Calculated properties

Q: What does RPBE//rev-vdW-DF2 give for MoOCl4 on H-precovered Mo(110) (5.3 H/nm²) (supercell area of 1.12 nm²) (remark: the same calculation in rev-vdW-DF2 missed its lab check on clean surfaces; an adsorbed state may be short-lived; it may split as it lands)?
A: The adsorption energy ΔE_ads (exothermic negative) is -3.60 eV and the adsorption energy penalty vs. the clean surface (positive = weaker binding) is 0.28 eV.

Task: estimate the DD-RSH-CAM result for substitutional Mo on the Ga site (Mo_Ga) in GaP.
Answer: free-to-bound emission linewidth at room temperature (electron capture in charge state +1) 0.19 eV

Q: What does transition-state theory on r²SCAN+rVV10 give for the reaction RuO4 → RuO3* + O* at a full inhibitor layer of trimethoxy(phenyl)silane (bound by SiPh(OMe)3 → SiC8H11O2* + CH3O*; 1.1 per nm²), less one molecule per cell, on clean (100) surface of TiN (1.78 nm² supercell, gas pressure 10 Pa) (remark: not checked against measurements; an unconfirmed saddle; other bonds change too; with estimated vibrations)?
A: The log10 of the site-normalised net rate (s⁻¹) at 150 °C, parallel reactions not considered is 4.3, the log10 of the site-normalised net rate (s⁻¹) at 250 °C, parallel reactions not considered is 4.3 and the log10 of the site-normalised net rate (s⁻¹) at 350 °C, parallel reactions not considered is 4.2.

Q: What does transition-state theory on r²SCAN+rVV10 give for the reaction MoCl5 → MoCl4* + Cl* at a full inhibitor layer of hexanethiol (bound by HexSH → C6H13S* + ½ H2; 6.1 per nm²) on pristine W(110) (1.48 nm² supercell, gas pressure 10 Pa) (remark: not checked against measurements; each molecule is taken to wait as the bound ion; from a constrained structure, not a true saddle; the adsorbed precursor is ionized, so this holds only at about one per cell; the inhibitors move aside, over an unknown barrier; the top may be a constrained point on the way into the layer; with estimated vibrations)?
A: The activation energy of the reaction from the adsorbed state, from the local Arrhenius slope at 400 °C is 3.54 eV, the lg(A/s⁻¹) for the forward reaction of the adsorbed reactant, T = 400 °C is 12.2 and the log10(k/s⁻¹) from the adsorbed state at 400 °C is -14.4.

Task: estimate the ωB97X-D3(BJ) result for the gas-phase protonolysis TS for SiH3N(CH3)2 + HCl → SiH2ClN(CH3)2 + H2 (singlet pathway).
Answer: H–H distance of the bond being formed 0.89 Å and Mayer bond order (MBO) of the H–H bond being formed 0.51

Task: estimate the a mean-field microkinetic model on optB88-vdW//rev-vdW-DF2 (worse than guessing on published processes) result for thermal ALD of Ru on Ru(0001) from Ru(EtCp)(dmpd), then O2, then NH3 (doses: 10 Pa for 2 s then 100 Pa for 10 s then 100 Pa for 10 s, with 5 s purges, dmpd: 2,4-dimethylpentadienyl) (remark: this model missed its lab check; the model has no sink for the precursor's carbon, so any that stays limits growth; self-limited growth).
Answer: net Ru growth per cycle at 400 °C 1.6 atoms/nm²

Q: What does r²SCAN give for an O atom (bonded to 3 Ga and 1 Zn; 3.86 Å from the defect) at interstitial H (charge -1; as a hydroxyl; nearest metals Ga at 2.3 Å, In at 2.4 Å, Ga at 2.4 Å, Ga at 2.6 Å and In at 3.0 Å) in amorphous InGaZnO4 (remark: not checked against measurements; a learned potential made the glass; metals trap two of the electrons, and in HSE06 such forms are almost never as stable as charge +1; includes a lasting rearrangement of the glass; without the cell's charged background, about 0.2 eV higher per unit of positive charge; with the core hole its sign may differ)?
A: The initial-state O 1s core-level binding energy shift relative to the O average in the defect-free film is 0.13 eV and the initial-state O 1s core-level binding energy shift relative to the same atom in the defect-free structure is -0.22 eV.

Q: What does RPBE + transition-state theory with a kT/h prefactor give for a regular Si-O bond near the interface of SiO2 on Si0.5Ge0.5(001) strained to Si (0.6 Å into the Si0.5Ge0.5 from interface 1, total charge 0, reaction: Si-O + H2 → Si-H + H-O) (remark: one path at one site in one model; the reactants have a lower arrangement; not checked against measurements)?
A: The decadic logarithm of the forward rate constant in 1/s, corrected for zero-point energy, at 125 °C is -14.8 and the decadic logarithm of the forward rate constant in 1/s, corrected for zero-point energy, at 400 °C is -3.3.

Q: What does RPBE ΔSCF on r²SCAN+rVV10 geometries give for a surface Al atom (bonded to 6 Ni and 2 Al, and to O of the adsorbate; 0.2 Å above the adsorbate-free surface's top heavy atom) beside intact adsorbed Si(OEt)4 on bare NiAl (110) substrate (adsorbed at an areal density of 1.08/nm²) (remark: its lab check passed, but had no case like this; partly dissociated, with a bond stretched by over 18%)?
A: The Al 2p3/2 core-level shift with respect to the substrate line is 0.45 eV.

Task: estimate the rev-vdW-DF2 result for the Co(0001) surface with adsorbed Co(cyclo[CCHCHCHCH])(CO)2 (remark: some starts fell apart, so it may be short-lived).
Answer: adsorbate net charge from Bader charge analysis -1.17 e, Δφ on adsorption at 1.33 nm² per adsorbate -0.26 eV and harmonic ν_max of the adsorbate 3085 1/cm

Q: What does HSE06-D3(BJ)//r²SCAN+rVV10 give for the reaction [I]* + HfCl4 → Cl* + [I]HfCl3 at a full inhibitor layer of iodoethane (bound by EtI → C2H5* + I*; 1.7 per nm²) on amorphous HfO2 with 6.7 OH per nm² (1.19 nm² cell) (remark: not checked against measurements; one patch of a glass that a learned potential made)?
A: The ΔE_rxn (separated reactants → separated products) is 1.42 eV.

Q: What does rev-vdW-DF2 give for AlHCl adsorbed on Rh(111) (remark: this method missed its lab check; a bond is so stretched that an adsorbate may be little more than its pieces; some starts fell apart, so it may be short-lived)?
A: The ΔEf vs. Al(s) and HCl(g) is -3.38 eV.

Task: estimate the HSE06 + a hydrogenic model with r²SCAN's band mass result for substitutional In on the Hf site (In_Hf) in 1T-HfS2 (remark: not converged with the cell's size; not checked against measurements).
Answer: (0/-1) CTL above the VBM 0.03 eV and (0/-1) CTL below the CBM 1.80 eV

Task: estimate the transition-state theory on rev-vdW-DF2//r²SCAN+rVV10 result for the reaction OH* + Hhfac → hfac* + H2O (Hhfac = hexafluoroacetylacetone (enol)) on methylated a-SiO2 representing SiOCH, with surface densities of 2.8 nm⁻² for Si-CH3 and 1.4 nm⁻² for OH (1.45 nm² supercell, gas pressure 10 Pa) (remark: this method missed its lab check on sticking probabilities; one patch of a glass that a learned potential made; the slab may have a lower form).
Answer: log10 of the site-normalised net rate (s⁻¹) at 150 °C, parallel reactions not considered -8.1, log10 of the site-normalised net rate (s⁻¹) at 250 °C, parallel reactions not considered -6.9, log10 of the site-normalised net rate (s⁻¹) at 350 °C, parallel reactions not considered -6.0 and log10 of the site-normalised net rate (s⁻¹) at 450 °C, parallel reactions not considered -5.4

Task: estimate the B2GP-PLYP-D3(BJ)//ωB97X-D3(BJ) result for the reaction RuHF3(g) + e⁻ → RuHF2⁺(g) + F⁻(g) + e⁻ (remark: not checked against measurements; a ground state's spin is unsure).
Answer: 0 K thermochemical limit for the reaction 10.33 eV

Task: estimate the r²SCAN result for interstitial C diffusion in Si (path: the lowest for long-range travel, charge 0) (remark: this method missed its lab check).
Answer: energy barrier to migration with the cell volume changed hydrostatically by -1.5% 0.629 eV, energy barrier to migration with the cell volume changed hydrostatically by +1.5% 0.718 eV, minimum hopping barrier among orientations at ε_biaxial = -2% in the (001) plane 0.864 eV, minimum hopping barrier among orientations at ε_biaxial = +2% in the (001) plane 0.717 eV, migration energy at -1% strain under uniaxial stress along [110], most favorable orientation 0.721 eV and migration energy at +1% strain under uniaxial stress along [110], most favorable orientation 0.668 eV

Q: What does r²SCAN give for Cu substituted at the W position in non-crystalline WN (mean of the per-site values) (remark: not checked against measurements; a learned potential made the glass)?
A: The E_sub (vs. bulk Cu and bulk W) is 1.07 eV.

Q: What does harmonic transition-state theory on optB88-vdW//rev-vdW-DF2 give for the reaction Al(CH2CHCH2)(C2H5)* → Al(CH2CHCH2)* + C2H5* on Al/Rh-terminated RhAl(110) (remark: the same calculation in rev-vdW-DF2 missed its lab check on barriers; a bond is so stretched that an adsorbate may be little more than its pieces; the path may not begin at the reactant's pose)?
A: The lg(k_fwd/s⁻¹) at 200 °C is 5.2, the lg(k_fwd/s⁻¹) at 300 °C is 6.7 and the lg(k_fwd/s⁻¹) at 400 °C is 7.7.

Q: What does transition-state theory on PBEsol with r²SCAN+rVV10's prefactor give for a H adatom on bare GaN(10-10) (remark: the same calculation in r2SCAN+rVV10 missed its lab check on barriers)?
A: The jump rate per path in the next-easiest direction after the easiest at 25 °C is 3.5e-23 s⁻¹, the jump rate per path in the next-easiest direction after the easiest at 100 °C is 5.4e-16 s⁻¹, the jump rate per path in the next-easiest direction after the easiest at 250 °C is 9.4e-08 s⁻¹ and the jump rate per path in the next-easiest direction after the easiest at 400 °C is 0.0037 s⁻¹.

Q: What does HSE06 ΔSCF on r²SCAN+rVV10 geometries give for an S atom (bonded to N and Si of the surface; accepting an H bond from N) of reacted atomic S (turned into H2NS (with NH2 from the slab, on Si)) on β-Si3N4(0001) with 6.0 NH2 and 6.0 NH per nm² (coverage 0.67 per nm²) (remark: not checked against measurements; other products may be lower)?
A: The S 2p3/2 CLS relative to S coordinated to 2 H in an isolated H2S molecule is -3.36 eV.

Q: What does optB88-vdW//r²SCAN+rVV10 give for the reaction O-H* + SiH3Me → O-SiH2Me* + H2 (SiH3Me = methylsilane) on amorphous Al2O3 surface with an OH density of 7.2 nm⁻² (surface cell area 1.11 nm²) (remark: r2SCAN+rVV10 missed its lab check on barriers; a higher saddle may lie on the way; one patch of a glass that a learned potential made; other bonds change too; the slab has a lower form)?
A: The apparent activation energy relative to the separated reactants is 0.27 eV.

Q: What does ωB97M-V//r²SCAN+rVV10 give for the reaction SiCl2(g) → SiCl2* (addition to dangling bonds; the Si atom bridges the two sites) at two neighbouring top atoms (bare Si and bare Si) on otherwise H-covered 4H-SiC(0001) (0.98 nm² cell) (remark: not checked against measurements; its electronic state is in doubt)?
A: The energy of the product relative to the separated reactants is -3.03 eV.

Q: What does B2GP-PLYP-D3(BJ)//ωB97X-D3(BJ) give for gaseous ReO2F (name: fluorodioxorhenium) (remark: not checked against measurements)?
A: The adiabatic ionisation energy is 10.19 eV, the VEA is 1.67 eV, the electron affinity (adiabatic) is 2.04 eV and the VDE of the anion is 2.42 eV.

Task: estimate the PBEsol + Boltzmann transport with a constant mean free path result for orthorhombic AlPd2Sr2 (No. 43) (r²SCAN geometry, c < a < b setting) (remark: not checked against measurements).
Answer: orbital MR (B ⊥ I, Bλ = 100 T nm, three-axis average) 3.3 %, orbital MR (B ⊥ I, Bλ = 1000 T nm, three-axis average) 76 %, longitudinal orbital magnetoresistance Δρ/ρ at Bℓ = 100 T nm, averaged over three axes 1.2 % and longitudinal orbital magnetoresistance Δρ/ρ at Bℓ = 1000 T nm, averaged over three axes 18 %